DFT results

1. WCoF<sub>6</sub> (R-3): HSE net magnetization 0.12 Bohr magnetons per atom
2. Co<sub>3</sub>WSi<sub>4</sub> (R3): MS-PBEl volume 11.8 Å^3/atom
3. Co<sub>7</sub>Mn (P-6m2): r²SCAN (remark: doubtful) volume 11.1 Å^3/atom
4. C<sub>12</sub>H<sub>16</sub>CdN<sub>2</sub>O<sub>8</sub> (C2/m), at 1.5 GPa: r²SCAN+D3(BJ)-ATM (remark: doubtful) hole effective mass (harmonic mean over directions) 3.868 m_e
5. Na<sub>5</sub>RbAs<sub>2</sub> (P3m1): BEEF-vdW formation energy from the elements -0.38 eV per atom
6. C20H18 (C2), +3.6% biaxial strain in the (001) plane, other dimensions held: HSE06+D3 calculated lowest direct band-gap energy E<sub>dir</sub> 4.199 eV, energy difference ΔE with respect to the unstrained lattice 0.509 meV/atom, average in-plane stress (tensile positive) 0.560 GPa
7. In<sub>8</sub>Ge<sub>3</sub> (C2/m): PET-OMAD-S (machine-learned potential) (remark: doubtful: it relaxed to a cell whose proportions differ from the given one's by over 8%) formation energy from the elements 0.10 eV per atom
8. Zr<sub>3</sub>Sr<sub>4</sub>O<sub>10</sub> (I4/mmm): LDA (remark: doubtful: it includes the strain energy of another functional's geometry) formation energy from the elements -3.67 eV per atom
9. VTlAgF<sub>6</sub> (F-43m), (111) plane strained biaxially by -1.5%: GGA-PBEsol net magnetization 0.11 Bohr magnetons per atom
10. Ga<sub>3</sub>Rh<sub>3</sub>Fe<sub>3</sub>Ti<sub>2</sub>Hf (Imm2): PET-OMat-S (machine-learned potential) frequency of the lowest Γ-point optical mode (negative values denote imaginary frequencies) 113.8 cm-1
11. spinel ZnGa2O4 (Fd-3m): GLLB-SC calculated lowest direct band-gap energy E<sub>dir</sub> 4.808 eV
12. Al<sub>2</sub>Mo<sub>2</sub>Ti (P4/mbm): PET-OMat-S (machine-learned potential) bulk modulus 161 GPa
13. Nb<sub>3</sub>Al (Immm), lattice fixed to that of AlW<sub>3</sub>: MS1 density of states N(E) averaged over approximately E<sub>F</sub> ± 0.2 eV 0.975 states/eV per atom, average electron speed at the Fermi level 3.588 10⁵ m/s
14. NiCoCr<sub>4</sub>B<sub>4</sub> (Pmmm): GGA-PBEsol volume 8.6 Å^3/atom
15. S (Cmcm): HLE17 calculated band gap 1.70 eV; vs experimental value: S (Fddd): band gap 2.5 eV
16. orthorhombic Cs2ZnSi (Cmcm, orthorhombic), -2% biaxial strain parallel to (001): LDA (remark: doubtful: the result may have an error that comes from the set-up or the analysis) CBM effective mass 0.33 m_e